r²SCAN predicts that an Y_{Al}-Si_{Al} pair in w-AlN (charge state +1, C1 symmetry) has a mean Si–N distance (defect Si to 4 N neighbours) of 1.767 angstrom and a net spin magnetic moment of 0 Bohr magnetons.